| Formula | Symmetry | Case | Functional | Remark | Result |
|---|---|---|---|---|---|
| Li3Zn2SbO6 | C2/m, no. 12 | cobalt dopant on a zinc site | r2SCAN with HSE06 band edges | - | FWHM at 300 K of the luminescence from electron capture by a centre of charge +2 0.61 eV |
| MgBe2S3 | Cc, no. 9 | magnesium-site vacancy | r2SCAN with HSE06 band edges | further charges may be stable | FWHM at 300 K of the luminescence from electron capture by a centre of charge -1 0.42 eV |
| Ca2Al2Hf2O9 | Pbcn, no. 60 | aluminum antisite on the hafnium site | r2SCAN with HSE06 band edges | - | FWHM at 300 K of the luminescence from electron capture by a centre of charge 0 0.75 eV |
| Pb2ZrTiO6 | R3m, no. 160 | ruthenium interstitial | HSE06 | further charges may be stable | emission FWHM at 300 K for hole capture in charge state +1 0.47 eV |
| GeS2 | I-42d, no. 122 | hydrogen interstitial | r2SCAN with HSE06 band edges | - | emission FWHM at 300 K for hole capture in charge state -1 0.46 eV |
| cubic Sc2O3 | Ia-3, no. 206 | oxygen-site vacancy | r2SCAN with HSE06 band edges | - | emission FWHM at 300 K for hole capture in charge state +1 0.69 eV |
| Ba4In2Te2Se5 | P4/mbm, no. 127 | nitrogen dopant on a tellurium site | r2SCAN+rVV10 with HSE06 band edges | - | FWHM at 300 K of the luminescence from electron capture by a centre of charge 0 0.42 eV |
| marcasite-type FeSe2 | Pnnm | As on Se's site | r2SCAN with HSE06 band edges | further charges may be stable | FWHM at 300 K of the luminescence from electron capture by a centre of charge 0 0.27 eV |